With GGA-PBE, we obtain for ScVBC (Pmmn, orthorhombic) a formation enthalpy of -0.49 eV atom⁻¹.
Calculations on ordered Mo0.75W0.25S2 (P-6m2, hexagonal) with optB88-vdW yield an orientationally averaged effective hole mass (harmonic average) of 0.798 m_e.
With TPSS, we obtain for ordered W0.375Mo0.625 (Cmm2, orthorhombic) a mean density of states in a window of roughly ±0.2 eV centred on EF of 0.577 states/eV per atom.
With vdW-DF, we obtain for hcp Zn (+1.5% biaxial strain in the (11-20) plane) a mean density of states in a window of roughly ±0.2 eV centred on EF of 0.220 states/eV per atom, an average Fermi velocity of 13.02 10⁵ m/s, a strain energy per atom of 4.434 meV/atom and an average in-plane stress (tensile positive) of 2.849 GPa.